First-principles data

CaO6Ru2Sr (I-42m, no. 121), +3% [110] uniaxial strain
functional: HSE06+D3(BJ)-ATM
theoretical band gap: 0.00 eV

cubic lanthanum aluminate (Pm-3m, no. 221), -3% strain along [001], no Poisson relaxation
functional: HSE06@PBE
theoretical band gap: 4.92 eV
experimental value: unstrained LaAlO3 (perovskite, R-3c): band gap 5.6 eV

ordered Ge0.5Si0.5O2 (P-421m, no. 113)
functional: PBE0@PBE
theoretical band gap: 5.72 eV

O8ScSi2Ta (I-4m2, no. 119), -1% [001] uniaxial strain
functional: DFT (r2SCAN)
theoretical band gap: 4.06 eV

rock-salt lead telluride, -1.5% equibiaxial strain in (110), other strain components zero
functional: GW (G₀W₀@PBE)
theoretical band gap: 1.03 eV
experimental value: unstrained PbTe (rock-salt, Fm-3m): band gap 0.3 eV

Hf3Ni2Si3 (Cmcm, no. 63), biaxially strained by +2% in the (001) plane
functional: AM05
theoretical band gap: 0.00 eV

B5GaN4P2 (Amm2, no. 38)
functional: PBE+D3(BJ)
theoretical band gap: 0.20 eV

KAlF4 (I-4m2), on the lattice of KGaF4
functional: B3LYP
theoretical band gap: 9.01 eV